First-principles data

HSE06 hybrid DFT gives a configurationally random alloy of GdTi0.875Ga0.125O3 (Pnma) a theoretical band-gap energy of 2.15 eV.

r2SCAN+rVV10 gives BaPV (P4/nmm) a theoretical band-gap energy of 0.00 eV.